First-principles data

| Formula | Case | Method | Remark | Fermi-level-independent charge state in the band gap of amorphous In₂O₃ [e] |
|---|---|---|---|---|
| V_O–2F complex near the interface of a-HfO₂ on a-In₂O₃ | 1.0 Å into the amorphous HfO2 from interface 1 | r2SCAN meta-GGA | one site in one model; shallow levels aren't counted | 0.00 |